{"compound": "Rb2Sr2TeO6", "space_group": "C2/m", "method": "r2SCAN", "E_form [eV per atom]": -2.1}
{"compound": "TaW3Mo4", "space_group": "Pmmm", "method": "r2SCAN", "E_form [eV per atom]": -0.1}
{"compound": "RhPt", "space_group": "P4/mmm", "method": "r2SCAN", "E_form [eV per atom]": 0.0}
{"compound": "PtAu5", "space_group": "Cmmm", "method": "r2SCAN", "E_form [eV per atom]": 0.0}
{"compound": "Rb3GdO3", "space_group": "C2/m", "method": "r²SCAN+rVV10", "E_form [eV per atom]": -2.1}
{"compound": "K2(AsF6)F2", "space_group": "C2/m", "method": "r2SCAN", "E_form [eV per atom]": -2.4}
{"compound": "Li3NpS3", "space_group": "R-3", "method": "r2SCAN", "E_form [eV per atom]": -1.7}
{"compound": "Sr6Ag3Au", "space_group": "P21/m", "method": "r2SCAN", "E_form [eV per atom]": -0.3}
{"compound": "CaPtGa4", "space_group": "Cmcm", "method": "r2SCAN", "E_form [eV per atom]": -0.6}
{"compound": "CsV2Cl8", "space_group": "C2/m", "method": "r²SCAN+U+rVV10", "E_form [eV per atom]": -1.5}
{"compound": "TlMnPaO6", "space_group": "P312", "method": "r2SCAN", "E_form [eV per atom]": -2.3}
{"compound": "Cs2RbPuO5", "space_group": "Immm", "method": "r2SCAN", "E_form [eV per atom]": -2.2}
{"compound": "Ba2Ir2Ga", "space_group": "C2/c", "method": "r2SCAN", "E_form [eV per atom]": -0.4}
{"compound": "HgZnS2", "space_group": "Pmc21", "method": "r2SCAN", "E_form [eV per atom]": -0.6}
{"compound": "HfPtGe", "space_group": "Pnma", "method": "r2SCAN", "E_form [eV per atom]": -1.0}
{"compound": "VNi5In", "space_group": "P4/mmm", "method": "r2SCAN", "E_form [eV per atom]": -0.1}
{"compound": "Y2Pd15Ag2", "space_group": "R-3m", "method": "r2SCAN", "E_form [eV per atom]": -0.3}
{"compound": "Y4Au2Zn", "space_group": "R-3m", "method": "r2SCAN", "E_form [eV per atom]": -0.6}
{"compound": "Mn3CoPt12", "space_group": "P4/mmm", "method": "r2SCAN", "E_form [eV per atom]": -0.4}
{"compound": "Sc2HfNb3N6", "space_group": "C2/m", "method": "r2SCAN", "E_form [eV per atom]": -1.7}
{"compound": "Cs2GeCl4", "space_group": "I4/mmm", "method": "r²SCAN+rVV10", "E_form [eV per atom]": -1.8}
{"compound": "La12Ni6Si", "space_group": "Im-3", "method": "r2SCAN", "E_form [eV per atom]": -0.3}
{"compound": "Ga4GeSe7", "space_group": "Pc", "method": "r²SCAN+rVV10", "E_form [eV per atom]": -0.6}
{"compound": "Tl2F3", "space_group": "C2/m", "method": "r2SCAN", "E_form [eV per atom]": -1.9}
{"compound": "CrB-type VB", "method": "r2SCAN", "E_form [eV per atom]": -0.9, "lab value": "formation enthalpy = -138.49 kJ/mol (298 K)"}
{"compound": "MnPt12Sb3", "space_group": "P4/mmm", "method": "r2SCAN", "E_form [eV per atom]": -0.2}
{"compound": "Ca2AlNbO6", "space_group": "C2/m", "method": "r2SCAN", "E_form [eV per atom]": -3.3}
{"compound": "Rb2Cu2CrTe4", "space_group": "C2/m", "method": "r²SCAN+rVV10", "E_form [eV per atom]": -0.6}
{"compound": "ErWB4", "space_group": "Pbam", "method": "r2SCAN", "E_form [eV per atom]": -0.7}
{"compound": "La2Au3Ga", "space_group": "Imm2", "method": "r2SCAN", "E_form [eV per atom]": -0.8}
{"compound": "U3O8", "space_group": "Ama2", "method": "r²SCAN+U", "E_form [eV per atom]": -3.4, "lab value": "U3O8 (Amm2): formation enthalpy = -854.4 kcal/mol (298 K, combustion calorimetry)"}
{"compound": "Y2MgRh3", "space_group": "P-3m1", "method": "r2SCAN", "E_form [eV per atom]": -0.8}